## HfTiAs in I4/mmm
GGA-PBEsol results
bulk modulus: 155 GPa

## ScNi2Au in P4/mmm, neutral Sc vacancy, 32-atom supercell, elemental reference states
GGA-PBEsol results
defect formation enthalpy ΔHf: 3.57 eV